DFT results

## Si, (Zn_{Si}–H_{i}) defect complex, charge 0, spin 1/2, about C1 symmetry, nucleus: Zn with 1 H at 1.75 Å and 3 Si at 2.33 to 2.39 Å, part of the defect, 2.39 Å from the atom with the most spin
PBEsol on HSE06 geometries results
remark: probably depends on the cell's size
site spin magnetisation (Voronoi-cell integration): 0.071 electrons

## a Si dangling bond (backed by three Si) near the interface of La-doped HfO2/SiO2 on Si(001), 0.7 Å into the Si from interface 1, the upper (001) face of Si against SiO2
HSE results
remark: one site in one model; this method failed its lab check
U_eff (q = 0): 0.86 eV

## clean (111) surface of rhodium, O atom (bonded to C, and to Rh of the surface; accepting an H bond from O) of intact adsorbed acetylacetone (enol), surface concentration Γ = 1.01 nm⁻²
r2SCAN ΔSCF on r2SCAN+rVV10 geometries results
remark: its lab check passed, but had no case like this
O 1s BE (vs. EF, one-point calibration to experiment): 530.34 eV

## gas-phase oxidative addition of HCl to RhH(CO)3 to form RhH2Cl(CO)3
PW6B95-D3(BJ)//ωB97X-D3(BJ) results
remark: the same calculation in ωB97M-V missed its lab check on transition metals' reaction enthalpies
molar reaction enthalpy ΔrH at T = 298 K: -20.1 kJ/mol